First-principles data

Compound & Space group & System & Method & Volume per atom [Å³ per atom] \\
\hline
trigonal Nb$_{2}$C (niobium hemicarbide) & P$\bar{3}$m1 & - & GGA-PBEsol & 13.8 \\
trigonal Cd$_{6}$S$_{5}$Se & P31m & - & GGA-PBEsol & 25.2 \\
MgSiN2 & I-42d & at 15 GPa & GGA-PBEsol & 9.8 \\
monoclinic Sn$_{2}$Cd$_{2}$PAs$_{3}$ & C2 & - & r2SCANh & 27.3 \\
Ag2SnSTeSe & #9 & - & r²SCAN & 28.3 \\
monoclinic Zr$_{2}$N$_{2}$O & C2/m & - & PBEsol0 & 14.3 \\
trigonal As$_{2}$GaN$_{3}$ & P3m1 & - & PET-OMAD-S (machine-learned potential) & 16.3 \\
Na4Be4AsP3 & I4mm & at 6 GPa & GGA-PBEsol & 14.5 \\
tetragonal ZnCuTi$_{4}$ & P4/mmm & - & HSE03 & 15.8 \\
LiNbO3-type magnesium metastannate & - & - & PET-OMAD-S (machine-learned potential) & 11.2 \\
TaNi5 & Cmmm & - & MACE-MPA-0 (machine-learned potential) & 11.9 \\
cubic Ga$_{2}$Ti$_{6}$O & Fm$\bar{3}$m & - & r²SCAN & 14.8 \\
orthorhombic YMgNO & Pmc2$_{1}$ & - & MACE-MPA-0 (machine-learned potential) & 14.5 \\
cubic Zr$_{3}$MgN & Pm$\bar{3}$m & - & HSE & 18.2 \\
BaBi2ZrO6 & R-3 & - & DFT-LDA & 16.6 \\
orthorhombic YTeI & Pmmn & - & SCAN+rVV10 & 38.4 \\